{"formula": "pristine (001) facet of C54-type TiSi2", "case": "surface Ti atom (bonded to 10 Si; 2.1 Å below the surface's top heavy atom; one of 4 alike)", "xc": "r2SCAN ΔSCF on r2SCAN+rVV10 geometries", "remark": "its lab check passed, but had no case like this; the thin slab distorts; the surface is metastable, as it has a lower form; its calibration, in a metal, may not carry over", "Ti 2p3/2 core-level binding energy (CLBE, Fermi-level reference, aligned to one measured peak) [eV]": 453.68}
{"formula": "(010)-oriented monoclinic HfO2 between two (001)-oriented TiN electrodes with O added at an areal density of 3.7 nm⁻²", "case": "Ti atom (bonded to 5 N at 1.94 to 2.15 Å; 2.3 Å from the defect's centre; in the electrode's outer plane) at an O vacancy (2.0 Å into the monoclinic HfO2(010) from the electrode's outer plane) in a stack", "xc": "LAK ΔSCF on r2SCAN geometries", "remark": "atoms' shifts narrowly missed their lab check; one small model of the interface; a lower structure may be missing", "Ti 2p3/2 core-electron binding energy (CEBE) from the Fermi level, with one-line calibration to experiment [eV]": 455.02, "Ti 2p core-electron binding energy (CEBE) minus its mean inside the electrode without the defect [eV]": 0.18}
{"formula": "bare, unpassivated (100) TiN", "case": "surface Ti atom (bonded to 5 N, and to C of the adsorbate; 0.1 Å below the adsorbate-free surface's top heavy atom) beside intact adsorbed AlEt3, adsorbed at a surface density of 0.86 × 10¹⁴ per cm²", "xc": "r2SCAN ΔSCF on r2SCAN+rVV10 geometries", "remark": "its lab check passed, but had no case like this; its calibration, in a metal, may not carry over", "Ti 2p3/2 core-level binding energy (CLBE, Fermi-level reference, aligned to one measured peak) [eV]": 454.78}
{"formula": "bare rutile TiO2(110)", "case": "surface Ti atom (bonded to 5 O, and to Cl of the adsorbate; 1.4 Å below the adsorbate-free surface's top heavy atom; one of 2 alike) beside the adsorbed product of the step MoO2Cl2 → MoO2Cl* + Cl*, coverage 0.87 per nm²", "xc": "PBEsol ΔSCF on r2SCAN+rVV10 geometries", "remark": "its lab check passed, but had no case like this; its calibration, in a metal, may not carry over; the product may have lower forms; less sure, as electrons probably drifted into a level that the hole pulls down; less sure for a transition metal in a compound", "Ti 2p3/2 core-level binding energy (CLBE, from the surface's pre-adsorption vacuum level, aligned to one measured peak) [eV]": 463.37}
{"formula": "m-ZrO2(010) with TiN(001) top and bottom electrodes", "case": "mean line of the regular Ti atoms inside the electrode in a stack", "xc": "r2SCAN ΔSCF", "remark": "one small model of the interface; the stack has a lower, rebuilt form", "Ti 2p3/2 core-electron binding energy (CEBE) from the Fermi level, with one-line calibration to experiment [eV]": 455.12}
{"formula": "Ti3AlC(001)/amorphous HfO2/Ti3AlC(001)", "case": "Ti atom (bonded to 2 C at 2.04 to 2.08 Å and 4 Al at 2.79 to 3.10 Å; 4.1 Å into the electrode from the electrode's outer plane) in a stack", "xc": "r2SCAN ΔSCF", "remark": "atoms' shifts narrowly missed their lab check; one small model of the interface; the stack's own moments are left out", "Ti 2p3/2 core-electron binding energy (CEBE) from the Fermi level, with one-line calibration to experiment [eV]": 454.26, "Ti 2p BE shift vs. the electrode-interior average [eV]": 0.03}